[r²SCAN+rVV10] a-SiO2 (4.1 OH/nm²), reaction O-H* + Hf(OtBu)4 → O-Hf(OtBu)3* + tBuOH (Hf(OtBu)4 = tetrakis(tert-butoxo)hafnium) at a full inhibitor layer of acetic acid (bound by AcOH + OH* → C2H3O2* + H2O; 3.4 per nm²), less one molecule per cell,, cell footprint 1.45 nm² (remark: not checked against measurements; an unconfirmed saddle; one patch of a glass that a learned potential made; the slab has a lower form): transition-state energy (relative to the separated reactants) = -0.86 eV, activation barrier (from the adsorbed state) = 0.27 eV
[r²SCAN+rVV10] amorphous Al2O3 with 7.2 OH per nm², reaction Mo(C6H6)2 → Mo(C6H6)* + C6H6 at a full inhibitor layer of bis(dimethylamino)dimethylsilane (bound by SiMe2(NMe2)2 + H* → SiC4H12N* + C2H7N; 1.8 per nm²), less one molecule per cell,, 1.11 nm² cell (remark: not checked against measurements; a structure isn't fully relaxed; from a constrained structure, not a true saddle; one patch of a glass that a learned potential made; the slab has a lower form; the true top may be higher): transition-state energy (relative to the separated reactants) = -0.01 eV, shift of the transition-state energy by the inhibitor (inhibited less uninhibited surface, each at its best site) = -0.93 eV
[optB88-vdW//r²SCAN+rVV10] W (110), bare, reaction HfCl4 → HfCl3* + Cl* at a full inhibitor layer of 1,3-dimethylimidazol-2-ylidene (bound by IMe → C5H7N2* + ½ H2; 3.4 per nm²), cell footprint 1.48 nm² (remark: not checked against measurements; from a constrained structure, not a true saddle; the inhibitors move aside, over an unknown barrier; the top may be a constrained point on the way into the layer): transition-state energy (relative to the separated reactants) = -0.05 eV, shift of the transition-state energy by the inhibitor (inhibited less uninhibited surface, each at its best site) = 2.40 eV
[r²SCAN on r²SCAN+rVV10 geometries] P-doped silica glass (PSG, atomic P/Si = 1/8, Si32P4O74 supercell), reaction Si-O + H2 → Si-H + H-O of one molecule with one Si-O bond, for one 1.63 Å Si–O bond selected for low product energy, attacked Si coordinated by 4 O, leaving O by 2 Si, Si–O–Si angle 156° (remark: barely checked against measurements; the glass is a bond-switching model; probably about 0.2 eV too low, to judge by coupled cluster on molecules): transition-state energy (relative to the free gas and the empty glass) = 2.62 eV, activation barrier (from the molecule's lowest state beside the bond) = 2.29 eV